DFT results

| crystal | symmetry | case | theory | work function [eV] |
|---|---|---|---|---|
| TiZrSi4 (110) | F222 | slab thickness = 6.4 Å | LDA | 4.21 |
| Nb4CN2 (100) | I4/mmm | slab thickness = 4.4 Å | r²SCAN | 3.24 |